Computed values

With r2SCAN meta-GGA, we obtain for Ti3Fe2Rh (space group P4/mmm) a mean Bader basin volume (Ti) of 9.8 Å³, a mean Bader basin volume (Fe) of 16.6 Å³ and a mean Bader basin volume (Rh) of 19.9 Å³.
Calculations on tetragonal LiCo2F6 (space group #102) with r2SCAN+U yield a Neel temperature of 104 K, a mean field temperature of 165 K, a Curie Weiss temperature of -124 K, a magnon bandwidth of 30 meV, a fastest magnon speed of 6.9 km/s and a slowest magnon speed of 4.6 km/s.
With HSE06 hybrid DFT, we obtain for orthorhombic Ca5As4 (space group #64) a computed least direct gap of 1.26 eV and a computed band gap with spin-orbit coupling of 0.79 eV.
With r2SCAN meta-GGA, we obtain for monoclinic Cs2RbGdF6 (space group #14) a magnetisation of 0.36 T.
Calculations on tetragonal GaAl4 (space group #139) with r2SCAN meta-GGA yield a mean Bader basin volume (Ga) of 19.1 Å³ and a mean Bader basin volume (Al) of 15.4 Å³.
Calculations on monoclinic Zn2InTeO6 (space group #15) with r2SCAN meta-GGA yield a hole mass (at 11° from a) of 1.8 m_e, a hole mass (along b) of 4.4 m_e and a hole mass (at 11° from the normal to the ab plane) of 8.7 m_e.
Calculations on Nd3Bi7 (space group Immm) with r2SCAN+rVV10 yield a states at Fermi level with spin-orbit coupling of 0.46 per eV per atom.
Calculations on orthorhombic Mg2Co5CuB2 (space group #55) with r2SCAN + spin-orbit coupling yield an orbital moments (spins along b, Cu) of 0.001 μB and an orbital moments (spins along a, Cu) of 0.003 μB.